DFT results

## Ag$_{7}$PS$_{6}$ [P2$_{1}$3, no. 198], Cu$_{i}$ center, Δμ at the growth limit of lowest defect ΔH$_{f}$
r²SCAN with HSE06 band edges results
remark: further charges may be stable
charge-state +1 formation energy (E$_{F}$ at the VB maximum): -0.36 eV
charge-state -1 formation energy (E$_{F}$ at the VB maximum): 3.50 eV

## fluoborite (Mg$_{3}$BO$_{3}$F$_{3}$), V$_{F}$ center
r²SCAN with HSE06 band edges results
full width at half maximum of the emission band at 300 K for hole capture at charge 0: 0.86 eV

## Mo$_{0.95}$Hf$_{0.05}$Se$_{2}$ [R3m, no. 160], chemically disordered alloy
r²SCAN+rVV10 results
volume: 20.7 Å³/atom

## Fe$_{4}$GdB [P6/mmm, no. 191], (10$\bar{1}$1) surface plane, terminated by half a layer of Gd over Fe
r2SCAN meta-GGA results
outward displacement of the outermost Gd atoms relative to the slab centre: -0.01 Å

## HfO$_{2}$ [P4$_{2}$/nmc, no. 137], (001) surface plane, terminated by O over Hf, from the bulk band edges
HSE06 hybrid DFT results
E$_{vac}$ − E$_{CBM}$: 2.66 eV
lab value: HfO2 (phase not stated): electron affinity = 2.5 eV

## CuZn3InS5 [P1], Cu on Zn's site, site 1a at 0.99 0.4 0.79
r²SCAN with HSE06 band edges results
remark: further charges may be stable
ZPL position for electron capture by a center of charge 0: 1.59 eV
relaxation energy for electron capture in charge state 0: 0.16 eV
mean energy of the phonons coupled to electron capture by a center of charge 0: 28 meV
lower limit on the Huang–Rhys factor for electron capture by a center of charge 0: 5.7
classical activation energy for non-radiative electron capture by a centre of charge 0: 3.16 eV
vertical emission energy for radiative electron capture by the 0 state: 1.43 eV

## Zr$_{5}$Ge$_{3}$N [P6$_{3}$/mcm, no. 193], (0001) surface plane, terminated by Zr$_{3}$Ge$_{3}$ over Zr$_{2}$N and, on the other side, terminated by Zr$_{2}$N over Zr$_{3}$Ge$_{3}$
r2SCAN meta-GGA results
average surface formation energy: 1.89 J/m^2
mean direction-averaged surface stress (tensile positive): 1.0 N/m

## wurtzite GaSb [P63mc], interstitial Sb, in the growth that favours it most
r²SCAN+rVV10 with HSE06 band edges results
charge-state +1 formation energy (E$_{F}$ at the VB maximum): 2.83 eV
charge-state 0 formation energy (E$_{F}$ at the VB maximum): 3.06 eV
charge-state -1 formation energy (E$_{F}$ at the VB maximum): 3.66 eV
charge-state -2 formation energy (E$_{F}$ at the VB maximum): 5.20 eV
charge-state -3 formation energy (E$_{F}$ at the VB maximum): 5.59 eV